aluminum-doped HfO2 in the polar Pca2_1 phase, Al on 18.8% of cation sites with compensating V_O on 4.69% of O sites, unstressed, one Hf26Al6O61 special quasi-random structure, single-domain, long axis labelled 1, positive 3 along the polarization relative to the fluorite parent phase; LDA (remark: not checked against measurements; the polar phase is strongly distorted; uncertain, as one strain is very soft); piezo coefficient d33 -8.5 pm/V; piezo coefficient d31 -1.2 pm/V; piezo coefficient d32 0.3 pm/V; piezo coefficient d15 -5.4 pm/V; piezo coefficient d24 10.5 pm/V
F-loss channel forming CoCl2⁻ in DEA to gaseous CoFCl2; r²SCAN-D4//ωB97X-D3(BJ) (remark: not checked against measurements); thermodynamic threshold energy at 0 K 0.96 eV
pristine Ru(0001), reaction SiH(NMe2)3 → Si(NMe2)3* + H* (SiH(NMe2)3 = tris(dimethylamino)silane) at a full inhibitor layer of aniline (bound by aniline → C6H6N* + ½ H2; 1.9 per nm²), less one molecule per cell,, supercell area of 1.57 nm²; r²SCAN+rVV10 (remark: not checked against measurements); E(adsorbed products) − E(separated reactants) -3.12 eV
bare Au(111), ordered monolayer of the phosphonic acid C4H11O3P (R-PO(OH)2 → RPO3H* + ½ H2, R = butyl); rev-vdW-DF2 (remark: this kind of calculation missed its lab check; without the herringbone reconstruction); energetically most favorable coverage on a per-molecule basis (out of 3.43, 3.92 and 4.58) 4.58 molecules/nm²
hydrogen-passivated germanium (110) surface, reaction SiH4(g) + H* → SiH3* + H2(g) (exchange with a surface group; the molecule's Si atom gives one of its own H atoms to the leaving group, and takes the surface's) at a surface Ge atom, surface supercell of 1.36 nm²; ωB97M-V//r²SCAN+rVV10 with a CCSD(T) cluster correction (remark: not checked against measurements; a lower path may exist); activation energy from the adsorbed state 2.54 eV; apparent barrier referenced to separated reactants 2.38 eV; reverse activation barrier measured from the adsorbed final state 2.65 eV; energetic span of the reaction path, desorption included (largest rise from any state to a later one) 2.54 eV
Rh (Fm-3m, cubic), surface step with line direction [010] on the (100) plane, vicinal (401), 7.5 Å terraces, step height 1 ML, no reconstruction, Rh site with CN = 11 for r_cut = 3.20 Å; PBEsol; outward displacement from the bulk position normal to the vicinal surface 0.03 Å; mean bond-length relaxation (d − d_bulk)/d_bulk -0.8 %; mean energy of the filled d states (EF set to zero) -3.00 eV
otherwise Cl-terminated Si(001)-(2×1), reaction CH3* + H* → CH4(g) (recombinative desorption) at the two atoms of one dimer (Si-CH3 and Ge-H), simulation cell of area 2.36 nm²; HSE06-D3(BJ)//r²SCAN+rVV10 (remark: not checked against measurements; other bonds change too; the surface rearranged as it relaxed); energy of reaction including desorption of the gaseous product 1.69 eV; reaction energy (to the adsorbed products, before desorption) 1.42 eV; gaseous product desorption energy 0.26 eV
am-InGaZnO4, O atom (bonded to 1 In and 2 Ga; 2.67 Å from the defect) at interstitial H (charge -1; as H on metal; nearest metals In at 1.9 Å, Ga at 2.0 Å, Zn at 2.6 Å, Ga at 3.1 Å and Zn at 3.4 Å); r2SCAN (remark: such values missed their lab check; a learned potential made the glass; usually not the lowest form at this charge); ¹⁷O quadrupole coupling constant (C_Q) 4.49 MHz; electric-field-gradient (EFG) asymmetry η 0.77
GeSi3 (P-4m2, tetragonal), Si-site Fe (Fe_Si), ordered alloy, host site 2g (neighbors: 2 × Si, 2 × Ge, ⟨d⟩ = 2.38 Å); HSE06 (remark: this method missed its lab check on levels); FWHM at 300 K of the luminescence from electron capture by a centre of charge 0 0.18 eV
CH3OH adsorbed on the Ir(111) surface precovered with 13.6 × 10^14 F atoms/cm², A = 1.03 nm²; rev-vdW-DF2; adsorbate net charge from Bader charge analysis 0.30 e; adsorption-induced work function change -1.02 eV; top harmonic vibrational frequency of the adsorbed species 3072 cm-1
gas-phase reaction SiH3OCH(CH2N(CH3)2)(CH3) → CH3N(CH2)CH3 + SiH3OCHCH3; PBE0-D3(BJ) (remark: not checked against measurements); enthalpy change for the reaction at 298 K 317.2 kJ/mol; molar reaction entropy at 298 K, 1 bar 227 J/(mol K)
clean RuAl(110) slab, C atom (bonded to 3 C and Ru; one of 3 alike) of intact adsorbed (2,4-dimethylpentadienyl)(ethylcyclopentadienyl)ruthenium, surface coverage 1.00 nm⁻²; PBEsol ΔSCF on r²SCAN+rVV10 geometries (remark: not checked against measurements; partly dissociated, with a bond stretched by over 18%); core-level C 1s binding-energy shift (relative to C bonded to 3 C and Ru in gaseous Ru(EtCp)(dmpd), 1.43, 1.43, 1.50 and 2.15 Å from its heavy neighbours, after adding the adsorbate-free surface's work function) -1.00 eV
reaction Ti(CH3CH(CH3)O)3(NH2)* → Ti(CH3CH(CH3)O)3(NH)* + H* on N/Ti-terminated TiN(100); RPBE//rev-vdW-DF2 (remark: this method puts whole depositions too far uphill); reaction energy relative to isolated adsorbed species, without coadsorbate interactions 0.86 eV
GaAs (F-43m, cubic), Ga-site Tl at the (111) ISF, defect charge of 0; HSE06 on r²SCAN geometries (VASP) (remark: not checked against measurements); ΔE_seg (site adjacent to the fault plane, nearest position, negative = segregation favored) -0.032 eV
gas-phase dissociation CuCl(NMe3)⁻ → Cu(NMe3)⁻ (as loosely held pieces) + Cl; ωB97M-V//ωB97X-D3(BJ) (remark: not checked against measurements; the ion is at best metastable; a dipole-bound anion wouldn't show in this basis); 0 K dissociation energy 3.91 eV
hydroxylated m-HfO2(-111) with terminal and bridging OH coverages of 2.3 and 2.3 nm⁻², surface O atom (bonded to 2 H and Hf; donating an H bond to O; 0.1 Å above the adsorbate-free surface's top heavy atom) beside reacted MeSO3H (split into CH3O3S (on Hf) and H (on O)), surface coverage 0.76 nm⁻²; r²SCAN ΔSCF on r²SCAN+rVV10 geometries (remark: its lab check passed, but had no case like this; other products may be lower); O 1s core-level binding energy (CLBE, from the surface's pre-adsorption vacuum level, aligned to one measured peak) 538.65 eV; O 1s relative binding energy (substrate line set to zero) 3.44 eV; O 1s initial-state shift vs. the substrate line 1.60 eV; screening component of the substrate-referenced oxygen 1s binding-energy shift 1.84 eV
gas-phase dissociation SiI(OMe) → SiI + OCH3; CCSD(T)//ωB97X-D3(BJ) (remark: not checked against measurements); dissociation energy at 0 K 4.68 eV
single interstitial Cu atom in a-Si2N2O, cell average, taking the minimum-energy configuration from each cell; PBEsol on r²SCAN geometries (remark: not checked against measurements; a learned potential made the glass; the guest binds to a flaw of the glass in some cells); (+/-) CTL above the VBM 1.76 eV
am-In2O3, O atom (bonded to 3 In; 3.92 Å from the defect) at interstitial H (charge -1; as a hydroxyl; nearest metals In at 2.6 Å, In at 2.6 Å, In at 2.8 Å, In at 2.9 Å and In at 3.0 Å); HSE06 on r²SCAN geometries (remark: such values missed their lab check; a learned potential made the glass; it may ionize in a larger cell; metals trap two of the electrons, and in HSE06 such forms are almost never as stable as charge +1; includes a lasting rearrangement of the glass); ¹⁷O quadrupole coupling constant (C_Q) 4.70 MHz
W (Im-3m), randomly placed Si atoms on W sites, 12.0 per 100 lattice sites; PBEsol; density 18.1 g/cm^3; volume change relative to the perfect crystal with the same number of lattice sites (uncertainty at least 0.5 percentage points) -2.2 %
a free-standing (001) film of 8 cation layers cut from α-PbO2-type (Pbcn) GeO2, indexed on a 4.3 × 5.3 × 4.8 Å cell, bare; r²SCAN+rVV10 (remark: not checked against measurements; the k-mesh can miss a band edge); E_vac − E_CBM(bulk) averaged over both faces 5.33 eV
gaseous Ga(Me-amd), name: (N,N'-dimethylacetamidinato)gallium; binary-encounter-Bethe (BEB) theory on Hartree-Fock orbitals with an ωB97M-V threshold (remark: not checked against measurements); kiz (Maxwellian, Te = 2 eV) 9.4e-16 m³/s; kiz (Maxwellian, Te = 3 eV) 5.3e-15 m³/s; kiz (Maxwellian, Te = 5 eV) 2.7e-14 m³/s; kiz (Maxwellian, Te = 10 eV) 1.2e-13 m³/s
amorphous HfF4 (a-HfF4), reaction Hf(HCOO)* + F* + HCOOH(g) → Hf(HCOO)2* + HF(g) at a top Hf atom (originally bonded to 6 F), cell area 1.39 nm²; rev-vdW-DF2//r²SCAN+rVV10 (remark: not checked against measurements; one site of one small amorphous model); energy change on ligand uptake 0.02 eV
Zr5Te4 (I4/m, tetragonal), r2SCAN-relaxed structure; r2SCAN; G/A (ballistic) across (001) 0.289 ×10¹⁵ S/m²; G/A (ballistic) across (100) 0.302 ×10¹⁵ S/m²; G/A (ballistic) across (110) 0.297 ×10¹⁵ S/m²; G/A (ballistic) across (101) 0.288 ×10¹⁵ S/m²; G/A (ballistic) across (111) 0.287 ×10¹⁵ S/m²
gas-phase dissociative electron attachment e⁻ + Ir(CO)(CNMe) → Ir(CNMe)⁻ + CO, CNMe: methyl isocyanide; ωB97M-V//ωB97X-D3(BJ) (remark: not checked against measurements; unsure, as CCSD(T) disagrees; includes a large, rough spin-orbit shift); thermodynamic threshold energy at 0 K 1.70 eV
amorphous phase of In-Ga-Zn-O with 10:1:1 cation stoichiometry, In atom (bonded to 5 O; 2.75 Å from the defect) at an O vacancy holding two H (charge +2; as one H on metal and a hydroxyl; the missing O was bonded to 3 In; nearest metals In at 1.8 Å, In at 2.3 Å, In at 2.3 Å, In at 3.2 Å and In at 3.6 Å); HSE06 on r²SCAN geometries (remark: such values missed their lab check, which had only other elements; a learned potential made the glass); ¹¹⁵In NQCC (C_Q) 115 MHz
α-AlF3(01-12) with one added AlF3 unit, ligand transfer F* + HCl → Cl* + HF, which hands Cl to the added Al atom (originally bonded to 5 F), 1.92 nm² cell; transition-state theory on RPBE//r²SCAN+rVV10 (remark: r2SCAN+rVV10 missed its lab check on barriers; a higher saddle may lie on the way; the barrier may be largely the molecule's release from another site); log10(rate/s⁻¹) per free site, from the gas at 1 Torr and 150 °C -7.4; log10(rate/s⁻¹) per free site, from the gas at 1 Torr and 250 °C -5.5; log10(rate/s⁻¹) per free site, from the gas at 1 Torr and 350 °C -4.2; base-10 logarithm of the forward rate constant in s⁻¹ at 150 °C, with the adsorbed state as the initial state -0.3; base-10 logarithm of the forward rate constant in s⁻¹ at 250 °C, with the adsorbed state as the initial state 2.3; base-10 logarithm of the forward rate constant in s⁻¹ at 350 °C, with the adsorbed state as the initial state 4.2
gas-phase dissociative ionization e⁻ + Si(NMe2)3(OMe) → Si(NMe2)3⁺ + OCH3 + 2 e⁻; r²SCAN-D4//ωB97X-D3(BJ) (remark: not checked against measurements); thermodynamic threshold energy at 0 K 9.81 eV
gaseous GaO2, name: gallium dioxide; ωB97M-V//ωB97X-D3(BJ) (remark: a ground state's spin is unsure); change in cation energy upon geometry optimization from the neutral structure -0.18 eV
O interstitial in amorphous Ga-Zn-O (Ga:Zn = 5:1), at a site where it rests at charge 0 as a peroxide ion, with O bonded to Ga at 1.87 Å, and O bonded to Ga at 1.87 Å, Ga at 2.11 Å; HISS (remark: a learned potential made the glass; not checked against measurements, and a related check on crystals missed; a single hole may be bound too weakly; one site in one model; includes a lasting rearrangement of the glass); U_eff -1.02 eV
formation of surface-bound AlI2 and acac fragments from Al(acac)I2 adsorbed on the Al/Co-terminated (110) facet of CoAl, acac: acetylacetonate; r²SCAN+rVV10//rev-vdW-DF2 (remark: the same calculation in rev-vdW-DF2 missed its lab check; the program warned about an electronic state; the barrier may be far too high, as the path may not begin at the reactant's lowest pose; the slab's lower magnetic state isn't used); transition-state level on the energy profile, with the gas-phase reactant as zero -2.12 eV
Ni2Si (Pnma), free-standing 0.49 nm thick (100) film, 12 atomic layers, both faces Ni-terminated and cut 0.63 Å above the next Ni layer; r2SCAN (remark: this method missed its lab check on elements' work functions); electron work function 4.87 eV